DFT results

At the RPBE on rescaled rev-vdW-DF2 geometries level, Zn_Ru in Ru(10-11) (site depth 4.4 Å) (remark: the same calculation in rev-vdW-DF2 missed its lab check on pure metals) shows an energy to replace one ruthenium atom with zinc using the elemental solids as reservoirs of 0.47 eV.